{"formula": "underdense amorphous InGaZnO₄ of density 5.24 g/cm³", "case": "random atom, no defects introduced", "xc": "LAK ΔSCF on r²SCAN geometries", "remark": "not checked against measurements; a learned potential made the glass", "core-level In 3d binding-energy shift (relative to its element's mean in the defect-free film, mean over 16 sites) [eV]": -0.04, "core-level In 3d binding-energy shift (relative to its element's mean in the defect-free film, lowest of 16 sites) [eV]": -0.51, "core-level In 3d binding-energy shift (relative to its element's mean in the defect-free film, highest of 16 sites) [eV]": 0.48, "scatter (1σ) of the core-level In 3d binding-energy shift (over 16 sites) [eV]": 0.25, "core-level In 3d binding-energy shift (relative to its element's mean in the defect-free film, mean over the 7 sites where it's bonded to 5 O) [eV]": -0.07, "core-level In 3d binding-energy shift (relative to its element's mean in the defect-free film, mean over the 7 sites where it's bonded to 6 O) [eV]": -0.05}